Q: What does r²SCAN+rVV10 give for tetragonal CaGaBi2 [P4/mmm]?
A: The CIE 1976 lightness is 89, the a* value is 1, the CIELAB b* (+ yellow, − blue) is 2 and the CIELAB chroma is 2.

Task: estimate the DFT-r2SCAN result for ErGa [Cmcm].
Answer: CIE 1976 lightness 73, a* value -1, CIELAB b* (+ yellow, − blue) 7 and CIELAB chroma 7

Q: What does DFT-r2SCAN give for rhombohedral CoFeN2 [R3m]?
A: The CIE 1976 lightness is 79, the a* value is 0.00, the CIELAB b* (+ yellow, − blue) is 3 and the CIELAB chroma is 3.

Task: estimate the DFT-r2SCAN result for tetragonal CaRhSn [P4/nmm].
Answer: CIE 1976 lightness 74, a* value 3, CIELAB b* (+ yellow, − blue) 2 and CIELAB chroma 4

Q: What does DFT-r2SCAN give for orthorhombic MoNi [Cmcm]?
A: The CIE 1976 lightness is 84, the a* value is 1, the CIELAB b* (+ yellow, − blue) is -1 and the CIELAB chroma is 1.

Q: What does DFT-r2SCAN give for tetragonal Ti2FeNi [P4/mmm]?
A: The CIE 1976 lightness is 75, the a* value is 2, the CIELAB b* (+ yellow, − blue) is 0.00 and the CIELAB chroma is 2.

Q: What does DFT-r2SCAN give for monoclinic Mg8NiRh2 [C2/m]?
A: The CIE 1976 lightness is 79, the a* value is 1, the CIELAB b* (+ yellow, − blue) is -1 and the CIELAB chroma is 1.

Task: estimate the DFT-r2SCAN result for tetragonal LaAu2Ge2 [P4/nmm].
Answer: CIE 1976 lightness 79, a* value -1, CIELAB b* (+ yellow, − blue) 1 and CIELAB chroma 1

Task: estimate the DFT-r2SCAN result for orthorhombic Sc4Cu3Zn [Pmmm].
Answer: CIE 1976 lightness 68, a* value 5, CIELAB b* (+ yellow, − blue) 4 and CIELAB chroma 6

Task: estimate the DFT-r2SCAN result for monoclinic Ca3NiC4 [C2/m].
Answer: CIE 1976 lightness 57, a* value -2, CIELAB b* (+ yellow, − blue) -2 and CIELAB chroma 3

Q: What does DFT-r2SCAN give for Pd7SbP2 [I4/mmm]?
A: The CIE 1976 lightness is 76, the a* value is -1, the CIELAB b* (+ yellow, − blue) is 9 and the CIELAB chroma is 9.

Task: estimate the DFT-r2SCAN result for monoclinic Mg2Ag5Ga5 [C2/m].
Answer: CIE 1976 lightness 90, a* value 0.00, CIELAB b* (+ yellow, − blue) 1 and CIELAB chroma 1